Computed values

When thermal ALD of Ru on Ru(0001) from RuF5, then H2 (doses: 10 Pa for 2 s then 100 Pa for 10 s, with 5 s purges) is calculated with a mean-field microkinetic model on r²SCAN+rVV10//rev-vdW-DF2 (worse than guessing on published processes) (remark: this model missed its lab check; the window has gaps), the lowest temperature of the ALD window (scanned from 50 to 400 °C) is 75 °C and the highest temperature of the ALD window (scanned from 50 to 400 °C) is 400 °C.

We ran a mean-field microkinetic model on r²SCAN+rVV10//rev-vdW-DF2 (worse than guessing on published processes) on thermally activated ALD of Ir on the (111) face of iridium by dosing bis(ethene)(cyclopentadienyl)iridium, then NH3 and finally H2 in each cycle (doses: 10 Pa for 2 s then 100 Pa for 10 s then 100 Pa for 10 s, with 5 s purges) (remark: this model missed its lab check; the model has no sink for the precursor's carbon, so any that stays limits growth) and found that its lowest temperature of the ALD window (scanned from 50 to 400 °C) is 225 °C.

When Rh-on-Rh(111) thermal ALD with a cyclopentadienyl(butadiene)rhodium dose ahead of each H2O2 dose (doses: 10 Pa for 2 s then 100 Pa for 10 s, with 5 s purges) is calculated with a mean-field microkinetic model on rev-vdW-DF2 (worse than guessing on published processes) (remark: this model missed its lab check; depends on steps whose barriers are unknown; the precursor already loosens a ligand as it lands; the model has no sink for the precursor's carbon, so any that stays limits growth; rests on which adsorbates are assumed to crowd each other; the precursor may go on decomposing, so the real window may end far lower; the film may be impure), the lowest temperature of the ALD window (scanned from 50 to 400 °C) is 200 °C.